With r2SCAN, we obtain for Co2Rh2Ir3 [C2/m] a calculated band gap including spin-orbit coupling of 0.00 eV.

Calculations on CuPt2Te4 [Cmmm] with HSE06 yield a calculated band gap including spin-orbit coupling of 0.00 eV.

Calculations on PrPtGa [Pnma] with r2SCAN (remark: 4f levels left out) yield a calculated band gap including spin-orbit coupling of 0.00 eV.

With r2SCAN, we obtain for Rb2Pu2F7 [Cmmm] a calculated band gap including spin-orbit coupling of 0.00 eV.

Calculations on Ag8AuIn2 [C2/m] with r2SCAN yield a calculated band gap including spin-orbit coupling of 0.00 eV.

Calculations on Th3BSe2 [C2/m] with r2SCAN+rVV10 yield a calculated band gap including spin-orbit coupling of 0.00 eV.

With r2SCAN, we obtain for Co4Ni2Ir3 [C2/m] a calculated band gap including spin-orbit coupling of 0.00 eV.

Calculations on Mg4PtSi2 [R-3m] with r2SCAN yield a calculated band gap including spin-orbit coupling of 0.00 eV.

Calculations on SbAs3 [R3m] with HSE06 yield a calculated band gap including spin-orbit coupling of 0.00 eV.

Calculations on AuGeSiP3 [Cm] with r2SCAN yield a calculated band gap including spin-orbit coupling of 0.00 eV.

Calculations on Rb3K4AgBr8 [C2/m] with HSE06 yield a calculated band gap including spin-orbit coupling of 4.19 eV.

Calculations on Sc6Au2ON [Fm-3m] with r2SCAN yield a calculated band gap including spin-orbit coupling of 0.00 eV.